DFT results

| crystal | space group | case | theory | volume per atom [A^3/atom] |
|---|---|---|---|---|
| Al$_{4}$P$_{3}$As | #8 | under uniaxial strain of -2.4% in the [010] direction | PBE | 21 |
| ilmenite-type ZnTiO3 | R-3 | +1.6% uniaxial strain along [11-20] | rigid-ion Morse (force field) | 10 |
| PdIr3GeSi | Pmma | at 3 GPa | PBE | 14 |
| TiVO$_{4}$ | #31 | - | CHGNet 0.3.0 (machine-learned potential) | 12 |
| La$_{2}$BiAlO$_{6}$ | #12 | - | SevenNet-0 (machine-learned potential) | 14 |
| SnSi6C7 | R3m | at 2 GPa | PBE | 11 |
| GaB2N2As | P3m1 | - | PET-OMat-S (machine-learned potential) | 11 |
| Hf$_{3}$ZrNb$_{2}$N$_{6}$ | #164 | - | MACE-MPA-0 (machine-learned potential) | 12 |